First-principles data

Within r²SCAN, Ba(BrO3)2·H2O (space group C2/c) is found to have a mean on site force constant (Ba) of 85 N/m, a mean on site force constant (H) of 277 N/m, a mean on site force constant (Br) of 646 N/m and a mean on site force constant (O) of 269 N/m.